Calculated properties

DFT-r2SCAN run on Mo (Im-3m), Mn_Mo-C_i pair, 108-site supercell, 2.13 Å apart, sharing 4 host neighbours, C beside 5 Mo finished: shortest C-Mo distance = 1.94 Å